{"formula": "IrNi2RuCu2", "sg": "C2/m, no. 12", "xc": "r2SCAN meta-GGA", "remark": "doubtful: it includes the strain energy of another functional's geometry", "energy of mixing from IrNi3Cu2 and IrRu3Cu2 in the P-3m1 structure [meV/atom]": 30.92}